Computed values

HSE06//r²SCAN+rVV10 predicts that the reaction H(g) → H(surface) on monolayer H-terminated Ge(111) (one H per top Ge atom) after uptake of a further 1.6 H atoms per nm² (1.25 nm² cell) (remark: r2SCAN+rVV10 missed its lab check on metals; a rebuilt layer, which a real surface needn't reach) has a mean reaction energy between zero coverage and this coverage of -1.87 eV.
r2SCAN predicts that a Feᵢ center in CuAu-ordered GaAlAs₂ [P4̄m2] (an ordered alloy) has a net atomic charge of Fe from Bader analysis, defect charge state +2 of 0.67 e, a net atomic charge of Fe from Bader analysis, defect charge state +1 of 0.40 e and a net atomic charge of Fe from Bader analysis, defect charge state 0 of 0.14 e.
r2SCAN predicts that Ni interstitial at the perfect 60° dislocation in silicon [Fd3̄m] (Burgers vector 1/2⟨110⟩, line along ⟨110⟩, glide plane (111), core structure: glide set, with a 5/7 ring and its core atoms paired along the line, one defect per 15.4 Å of line) (remark: this method missed its lab check; the clean dislocation would itself be charged) has a dislocation binding energy of the defect with charge 0, positive if attractive of 0.48 eV.
rev-vdW-DF2 gives the band of the rock of CH3 bonded to N (the highest in wavenumber of 3 such; one mode per cell) at the reacting site before the step NMe2* + H* → HNMe2 (earlier: HNMe2 dissociates at a bond to H) on adsorbate-free Ir(111) (1.0 nm² cell) (remark: not checked against measurements) an integrated IR absorption intensity per cell, polarised along the surface normal of 1.2 km/mol.
HSE06 gives the (As_Ga + V_Ga) complex in cubic gallium(III) arsenide (charge 0, spin 1/2, about C1 symmetry, nucleus: As with 4 Ga at 2.46 to 2.48 Å, 4.06 Å from the atom with the most spin) (remark: probably depends on the cell's size; the isotropic part lacks core polarization; in a test radical the isotropic part was over 25% off the all-electron value) an A_iso(⁷⁵As) of 16.4 MHz and a ⁷⁵As anisotropic hyperfine constant b (A∥ = a + 2b) of 17.8 MHz.
optB88-vdW//rev-vdW-DF2 gives the reaction H2* → 2 H* on Si-terminated Mo3Si(110) precovered with 8.9 Cl per nm² (1.35 nm² cell) (remark: the same calculation in rev-vdW-DF2 missed its lab check on clean surfaces' barriers; the saddle has no imaginary mode on a rigid slab; the saddle is mainly another motion than the bond's breaking; it binds differently on the clean surface) an ETS(covered) − ETS(clean), both relative to the gas phase of 0.60 eV.
HISS gives a Si_Al center in θ-aluminium oxide (on the Al site with 4 O neighbours at a mean 1.77 Å, net spin 0 μB at charge +1 and 1 μB at charge 0) (remark: one charge is never the lowest (negative U)) a mass-weighted atomic displacement between the relaxed +1 and 0 charge states of 2.34 amu^½ Å and a maximum displacement of any atom between the q = +1 and q = 0 geometries of 0.23 Å.
harmonic transition-state theory on r²SCAN+rVV10//rev-vdW-DF2 gives the decomposition of surface-bound N₂H₄ to surface-bound NH₂NH and H on Ru(0001) with 5.9 coadsorbed O atoms per nm² (1.02 nm² cell) (remark: the same calculation in rev-vdW-DF2 missed its lab check on clean surfaces' barriers; any barrier to entering the layer is left out) a log10 of the probability of reaction per impinging gas molecule at 300 °C, provided the layer does not block it of 0.0.
HSE06 predicts that a C_O center in o-hafnium dioxide [Pca2₁] (on the O site with 3 Hf neighbours at a mean 2.10 Å, net spin 1 μB at charge +1 and 0 μB at charge 0, in a metastable form at charge +1) (remark: such energies were too low in their lab check) has a vertical emission energy for radiative capture of an electron by the defect in charge state +1 of 1.94 eV, a vertical photoionization energy for electron emission from charge state 0 of 4.22 eV, a photon energy of vertical emission on hole capture at charge 0, if radiative of 1.87 eV and a vertical photoionization energy for hole emission from charge state +1 of 4.15 eV.
HSE06 on r²SCAN geometries predicts that an O atom (bonded to 1 Ga and 2 Zn; 3.67 Å from the defect) at an O vacancy (charge 0; the missing O was bonded to 4 Zn; nearest metals Zn at 1.8 Å, Zn at 1.8 Å, Zn at 1.9 Å, Zn at 3.0 Å and Ga at 3.3 Å) in amorphous oxide of Ga and Zn in the atomic ratio 1:1 (remark: such values missed their lab check; a learned potential made the glass) has a ¹⁷O QCC (C_Q) of 5.23 MHz.
HSE06 on r²SCAN geometries gives an In atom (neighbours O at 2.10, 2.14, 2.15 and 2.20 Å; H at 1.84 Å; nearest metal Zn at 3.00 Å; 1.84 Å from the defect) at interstitial H (charge -1; as H on metal; nearest metals In at 1.8 Å, Ga at 1.9 Å, Zn at 2.5 Å, Zn at 3.2 Å and In at 3.3 Å) in amorphous In-Ga-Zn oxide (In:Ga:Zn = 2:1:3) (remark: such values missed their lab check, which had only other elements; a learned potential made the glass; usually not the lowest form at this charge; includes a lasting rearrangement of the glass) a C_Q (e²qQ/h) of ¹¹⁵In of 330 MHz and a ηQ of 0.25.
r2SCAN gives an H atom (neighbours Ga at 1.56 Å (which has 3 O), Ga at 2.05 Å (3 O); nearest O at 2.45 and 2.63 Å) at an O vacancy holding one H (charge -1; as H on metal; the missing O was bonded to 3 Ga; nearest metals Ga at 1.5 Å, Ga at 1.7 Å, Ga at 2.1 Å, Zn at 3.6 Å and Ga at 3.6 Å) in amorphous oxide of Ga and Zn in the atomic ratio 2:1 (remark: such values missed their lab check, which had only other elements; a learned potential made the glass; metals trap two of the electrons) a quadrupolar coupling C_Q(²H) of 0.083 MHz and a ηQ of 0.14.
r2SCAN gives the (Cd_In + V_P) complex in ZB indium(III) phosphide (in its lowest form at each charge) a charge-state transition level (2+/0) referenced to the VBM of 0.18 eV, a ∂(ε(+2/0) − E_VBM)/∂P of -108 meV/GPa and a pressure coefficient of the energy separation from the (+2/0) level up to the CBM of 193 meV/GPa.
r²SCAN+rVV10 gives the etch step (*O)SiF3 + HF(g) → *OH + SiF4(g) (HF breaking the last Si-O back bond, with a neighbouring group of the surface as the proton's relay; once the site has reacted with 2 HF) on α-quartz SiO₂(101̄0) with a vicinal silanol density of 7.6 nm⁻² (1.31 nm² cell) a zero-point vibrational energy (ZPVE) correction to the pre-reaction adsorption energy of 0.08 eV.
PBEsol gives polar orthorhombic (space group No. 29) ZrO₂ co-substituted with Y (3.12% of cation sites) and Gd (3.12% of cation sites) plus compensating O-site vacancies (1.56% of O sites) (stress-free, one quasi-random Zr30YGdO63 cell, uniform polarization reversal with the polar and spacer layers swapping roles) (remark: not checked against measurements) a ferroelectric switching barrier of 32.3 meV per formula unit, an E_reversed − E_initial (dopants fixed in place) of 16.3 meV per formula unit and a half the switched polarization along c of 48.0 μC/cm².
HSE06 gives an As_F center in trigonal yttrium oxyfluoride (remark: an unsure finite-size correction; the host's gap may be too narrow) a charge-state transition level (6+/4+) referenced to the VBM of 1.70 eV and a charge-state transition level (6+/4+) under the CBM of 4.94 eV.